According to r²SCAN, Y6ZnIn5 (Cmmm) has an intraband plasma frequency of 3.08 eV, a √⟨v_F²⟩ of 4.53 ×10⁵ m/s, a ρ·λ of 26.9 ×10⁻¹⁶ Ω m², an ωp,min of 2.72 eV, a maximum plasma frequency of 3.25 eV and a resistivity–mean free path product along the best axis of 24.6 ×10⁻¹⁶ Ω m². At the r²SCAN level, NpIr₃B₂ (P6/mmm, #191) shows an intraband plasma frequency of 3.33 eV, a √⟨v_F²⟩ of 4.13 ×10⁵ m/s, a ρ·λ of 19.8 ×10⁻¹⁶ Ω m², an ωp,min of 2.85 eV, a maximum plasma frequency of 4.13 eV and a resistivity–mean free path product along the best axis of 12.9 ×10⁻¹⁶ Ω m². According to r²SCAN, Fe₂Ni₃ (C2/m, #12) has an intraband plasma frequency of 6.16 eV, a √⟨v_F²⟩ of 4.94 ×10⁵ m/s, a ρ·λ of 9.22 ×10⁻¹⁶ Ω m², an ωp,min of 6.01 eV, a maximum plasma frequency of 6.26 eV and a resistivity–mean free path product along the best axis of 8.38 ×10⁻¹⁶ Ω m². According to r²SCAN, Sc₃Ta₂WC₆ (C2/m, #12) has an intraband plasma frequency of 4.34 eV, a √⟨v_F²⟩ of 6.66 ×10⁵ m/s, a ρ·λ of 17.7 ×10⁻¹⁶ Ω m², an ωp,min of 4.16 eV, a maximum plasma frequency of 4.50 eV and a resistivity–mean free path product along the best axis of 16.4 ×10⁻¹⁶ Ω m². According to r2SCAN+rVV10, Sr2Zn2Bi3 (C2/m) has an intraband plasma frequency of 0.60 eV, a √⟨v_F²⟩ of 3.64 ×10⁵ m/s, a ρ·λ of 521 ×10⁻¹⁶ Ω m², an ωp,min of 0.31 eV, a maximum plasma frequency of 0.83 eV and a resistivity–mean free path product along the best axis of 282 ×10⁻¹⁶ Ω m². According to r²SCAN, BaSrGa₂Ge₂ (P6₃/mmc, #194) has an intraband plasma frequency of 2.87 eV, a √⟨v_F²⟩ of 4.08 ×10⁵ m/s, a ρ·λ of 25.2 ×10⁻¹⁶ Ω m², an ωp,min of 2.81 eV, a maximum plasma frequency of 2.99 eV and a resistivity–mean free path product along the best axis of 25.0 ×10⁻¹⁶ Ω m². According to r2SCAN+rVV10, Ti₃NbSe₈ (R-3m, #166) has an intraband plasma frequency of 2.74 eV, a √⟨v_F²⟩ of 3.80 ×10⁵ m/s, a ρ·λ of 26.4 ×10⁻¹⁶ Ω m², an ωp,min of 1.07 eV, a maximum plasma frequency of 3.27 eV and a resistivity–mean free path product along the best axis of 18.8 ×10⁻¹⁶ Ω m². According to r²SCAN, InSn₅ (Cmmm, #65) has an intraband plasma frequency of 9.43 eV, a √⟨v_F²⟩ of 13.3 ×10⁵ m/s, a ρ·λ of 7.70 ×10⁻¹⁶ Ω m², an ωp,min of 9.39 eV, a maximum plasma frequency of 9.51 eV and a resistivity–mean free path product along the best axis of 7.62 ×10⁻¹⁶ Ω m². According to r²SCAN, Sc2GaSi2 (P4/mbm) has an intraband plasma frequency of 3.76 eV, a √⟨v_F²⟩ of 5.77 ×10⁵ m/s, a ρ·λ of 21.0 ×10⁻¹⁶ Ω m², an ωp,min of 3.37 eV, a maximum plasma frequency of 3.95 eV and a resistivity–mean free path product along the best axis of 20.3 ×10⁻¹⁶ Ω m². At the r²SCAN level, Ti₂Ir₅GaB₂ (P4/mbm, #127) shows an intraband plasma frequency of 3.47 eV, a √⟨v_F²⟩ of 4.09 ×10⁵ m/s, a ρ·λ of 17.3 ×10⁻¹⁶ Ω m², an ωp,min of 1.25 eV, a maximum plasma frequency of 5.74 eV and a resistivity–mean free path product along the best axis of 6.28 ×10⁻¹⁶ Ω m². According to r²SCAN, Sc₃Rh₂Zn (P4/mmm, #123) has an intraband plasma frequency of 4.42 eV, a √⟨v_F²⟩ of 5.49 ×10⁵ m/s, a ρ·λ of 14.7 ×10⁻¹⁶ Ω m², an ωp,min of 4.39 eV, a maximum plasma frequency of 4.48 eV and a resistivity–mean free path product along the best axis of 14.5 ×10⁻¹⁶ Ω m². According to r²SCAN, Sr₂Pd₄Sn₃Si (P-4m2, #115) has an intraband plasma frequency of 4.92 eV, a √⟨v_F²⟩ of 6.83 ×10⁵ m/s, a ρ·λ of 14.2 ×10⁻¹⁶ Ω m², an ωp,min of 3.22 eV, a maximum plasma frequency of 5.58 eV and a resistivity–mean free path product along the best axis of 10.9 ×10⁻¹⁶ Ω m².